Computed values

non-crystalline HfO2 with 6.7 surface OH groups per square nanometer, reaction O-[C4H12NSi]* + MoCl5 → O-MoCl4* + [C4H12NSi]Cl at a full inhibitor layer of bis(dimethylamino)dimethylsilane (bound by SiMe2(NMe2)2 + H* → SiC4H12N* + C2H7N; 1.7 per nm²), less one molecule per cell,, slab cell with a surface area of 1.19 nm²
functional: r2SCAN+rVV10
remark: not checked against measurements; its electronic state is in doubt; one patch of a glass that a learned potential made
reaction barrier from the adsorbed state: 0.77 eV

model native oxide of W (amorphous WO3, 4.1 OH per nm²) bearing O-MoOCl3* from O-H* + MoOCl4 → O-MoOCl3* + HCl, reaction MoOCl3* + H2 → MoHOCl2* + HCl, slab cell with a surface area of 1.46 nm²
functional: r2SCAN+rVV10
remark: not checked against measurements; one patch of a glass that a learned potential made; the precursor's own reaction is doubtful; the reference surface relaxed to a lower form
reaction barrier from the adsorbed state: 1.32 eV
ETS − E(separated reactants): 1.21 eV
reaction energy with the products still adsorbed, referenced to the separated reactants: 0.78 eV
reaction energy including product desorption, relative to the separated reactants: 1.12 eV
byproduct desorption energy, E_des: 0.35 eV

bare tungsten(110), reaction C4H9S* → C4H9* + S* at a full inhibitor layer of butanethiol (bound by BuSH → C4H9S* + ½ H2; 6.1 per nm²), slab cell with a surface area of 1.48 nm²
functional: RPBE//r2SCAN+rVV10
remark: r2SCAN+rVV10 missed its lab check on layers' densities and losses
activation barrier: 0.59 eV

silicon (100)-(2×1) surface in which every dimer carries one OH group and one hydrogen atom (OH always on the same side of the row), reaction O-H* + RuCp2 → O-Ru(C5H5)* + CpH (RuCp2 = bis(cyclopentadienyl)ruthenium), slab cell with a surface area of 1.18 nm²
functional: rev-vdW-DF2//r2SCAN+rVV10
remark: r2SCAN+rVV10 missed its lab check on barriers
reaction barrier from the adsorbed state: 2.11 eV
ETS − E(separated reactants): 1.33 eV

β-Si3N4(0001) surface terminated with 6.0 OH nm⁻² and 6.0 NH nm⁻², reaction N-H* + Ru(C6H6)(chd) → N-Ru(C6H6)(chd·H)* (Ru(C6H6)(chd) = (benzene)(1,3-cyclohexadiene)ruthenium), slab cell with a surface area of 1.50 nm²
functional: rev-vdW-DF2//r2SCAN+rVV10
remark: r2SCAN+rVV10 missed its lab check on barriers; a higher saddle may lie on the way; a lower path may exist; a spin crossing wasn't calculated; other bonds change too; the saddle may be that of another motion; the slab has a lower form
reaction barrier from the adsorbed state: 3.46 eV
ETS − E(separated reactants): 2.84 eV

bare ruthenium(0001), reaction MoO2(acac)2 → MoO2(acac)* + acac* (MoO2(acac)2 = bis(acetylacetonato)dioxomolybdenum), slab cell with a surface area of 1.57 nm²
functional: RPBE//r2SCAN+rVV10
remark: r2SCAN+rVV10 missed its lab check on barriers; a bond of the adsorbed molecule is much longer than in the gas; a higher saddle may lie on the way; an unconfirmed saddle
reaction barrier from the adsorbed state: 0.50 eV

bare TiN(100), reaction 2 PC4H10O3* → PC4H10O2* + PC4H9O3* + HO* at a full inhibitor layer of butylphosphonic acid (bound by BuPO3H2 → PC4H10O3* + ½ H2; 5.6 per nm²), 1.78 nm² cell
functional: rev-vdW-DF2//r2SCAN+rVV10
remark: r2SCAN+rVV10 missed its lab check on layers' densities and losses
activation barrier: 2.65 eV

amorphous MoO3 surface bearing 4.1 OH groups per square nanometer, a model of the native oxide on Mo metal, reaction Ru(EtCp)2 → C14H17Ru* + H* (by C-H scission; Ru(EtCp)2 = bis(ethylcyclopentadienyl)ruthenium) at a full inhibitor layer of acetic acid (bound by AcOH + OH* → C2H3O2* + H2O; 4.1 per nm²), slab cell with a surface area of 1.46 nm²
functional: HSE06-D3(BJ)//r2SCAN+rVV10
remark: not checked against measurements; a structure isn't fully relaxed; its electronic state is in doubt; one patch of a glass that a learned potential made; other bonds change too; the reference layer relaxed to a lower form
reaction barrier from the adsorbed state: 0.53 eV